1. TaW2AlC2 (P63/mmc): DFT (r2SCAN) heat of formation -0.2 eV atom⁻¹
2. Na2AlH5 (P4/mmm): r2SCAN+SOC heat of formation -0.2 eV atom⁻¹
3. Ti2TaNbNi2Si10 (I4/mmm): DFT (r2SCAN) (remark: doubtful: it includes the strain energy of another functional's geometry) heat of formation -0.2 eV atom⁻¹
4. Re5Ni (P4/mmm): DFT (r2SCAN) (remark: doubtful: it includes the strain energy of another functional's geometry) heat of formation 0.1 eV atom⁻¹